Calculated properties

YSc3InN5 (space group Cm), -1% biaxial strain in the (010) plane; PBEsol; orientationally averaged effective hole mass (harmonic average) 0.583 m_0; E(ε) − E(0) 3.378 meV per atom; mean in-plane stress σ_∥ (positive = tensile) -4.321 GPa
HfSiO4 (space group P-6m2); PBEsol (remark: doubtful); orientationally averaged effective hole mass (harmonic average) 2.104 m_0